With r2SCAN+rVV10 on r2SCAN geometries, we obtain for Cu dissolved interstitially in a-SiCN:H with 21% H (ε_F = E_g/2, referenced to the VBM) (remark: not checked against measurements; the glass is a bond-switching model; charge or spin leaves the guest in some cells; the guest binds to a flaw of the glass in some cells) a q of the most stable charge state of 0.00 e.
Calculations on an excess Ir atom in non-crystalline SiO2 (ε_F = E_g/2, referenced to the VBM) with r2SCAN+rVV10 on r2SCAN geometries (remark: not checked against measurements; a learned potential made the glass) yield a q of the most stable charge state of 0.00 e.
Calculations on an extra Y atom in amorphous InGaZnO4 (Fermi level at mid-gap) with HSE06 on r2SCAN geometries (remark: not checked against measurements; a learned potential made the glass) yield a q of the most stable charge state of 3 e.
With PBEsol on r2SCAN geometries, we obtain for Co interstitial in hydrogenated amorphous silicon nitride (a-SiN:H, 20 at.% H) (ε_F = E_g/2, referenced to the VBM) (remark: not checked against measurements; the glass is a bond-switching model; no lower charge was tried; this method may prefer other sites) a q of the most stable charge state of -1 e.